Computed values

According to r2SCAN+rVV10, a TaB2(10-11)/monoclinic Al2O3(100) junction (remark: this method failed a lab check: work of separation) has an ideal work of separation (W_sep) of 0.70 J m-2.

According to r2SCAN, crystalline CrIr on amorphous Al2O3 (remark: a learned potential made the glass; this method failed its lab check) has an effective work function of 4.692 eV.

At the r2SCAN with HSE06 band edges level, TiZn2/4H-SiC(0001) (remark: this method failed its lab check) shows a Schottky barrier Φ_n of 0.95 eV and a Schottky barrier Φ_p of 2.19 eV.

At the r2SCAN level, Tc3Nb on amorphous Al2O3 (remark: a learned potential made the glass) shows a work function of the separated electrode of 4.119 eV and a work of adhesion W_ad for rigid separation of 2.401 J m-2.

At the r2SCAN+rVV10 level, a PrN(100)/HfS2(0001) junction shows an ideal work of separation (W_sep) of 0.65 J m-2, a closest atomic contact across the interface of 3.06 Å and an interfacial dipole energy of -1.83 eV.

According to r2SCAN+rVV10, a cubic ZrO2(111) (distorted by relaxation)/Pd(111) junction (remark: this method missed its lab check) has a total (electronic + ionic) dielectric constant of the film's bulk phase along the interface normal of 37.8 and a bulk ε_∞ of the film material along the surface normal of 5.33.

According to r2SCAN+rVV10, a CrSb(0001)/RbLuSe2(0001) junction has a closest atomic contact across the interface of 3.79 Å and an interfacial dipole energy of 3.07 eV.

At the r2SCAN with HSE06 band edges level, Sc3CoC4 on SiGe(110) (remark: this method failed its lab check) shows a Schottky barrier Φ_n of 0.49 eV and a Schottky barrier Φ_p of 0.55 eV.

At the r2SCAN+rVV10 level, the La(111)–MoO2(100) interface (remark: this method failed its lab check) shows a separation work of 2.68 J m-2, a W_adh (upper limit 2 × metal surface energy) of 1.70 J m-2 and a contact angle θ of 0 deg.

According to r2SCAN+rVV10, P63/mmc AgCoO2(0001) on P63/m Si3N4(10-10) has an ideal work of separation (W_sep) of 1.53 J m-2, a closest atomic contact across the interface of 2.11 Å and an interfacial dipole energy of -1.03 eV.

According to r2SCAN+rVV10 with HSE06 band edges, F-43m BeS(111)B on F-43m BAs(111)A, fit 2 (remark: not checked against measurements) has a valence-band edge of the film above that of the substrate of -2.97 eV and a conduction-band edge of the film above that of the substrate of -0.65 eV.

At the r2SCAN+rVV10 with HSE06 band edges level, P21 Te2O5(001) on Pnma GdAlO3(110) (remark: 4f levels left out) shows a valence-band edge of the film above that of the substrate of -0.46 eV and a conduction-band edge of the film above that of the substrate of -3.96 eV.

At the HSE06 level, Cl interstitial at the C54-TiSi2(311)/Si(111) interface (impurity sheet density 1.3×10¹⁴ cm⁻²) (remark: another sort of site lies lower; an idealized interface; the same calculation in r2SCAN failed its lab check) shows a dopant-induced shift of the electron Schottky barrier of -0.01 eV.

At the r2SCAN+rVV10 with HSE06 band edges level, SrZrN2(10-14) with an YAg(110) overlayer (remark: this method failed a lab check: a barrier's change between two metals on one substrate) shows a Schottky barrier Φ_n of -0.32 eV and a Schottky barrier Φ_p of 1.46 eV.

At the r2SCAN+rVV10 level, the Ba(110)–TaC(110) interface shows a separation work of 2.63 J m-2, a W_adh (upper limit 2 × metal surface energy) of 0.80 J m-2, a contact angle θ of 0 deg and an equilibrium interface separation d_eq of 2.26 Å.

According to r2SCAN with hybrid band edges, amorphous Ge0.7Ti0.3O2 on 4H-SiC (remark: a learned potential made the glass; this method failed a lab check: barrier for electrons) has a conduction band offset (insulator relative to the semiconductor) of 0.649 eV.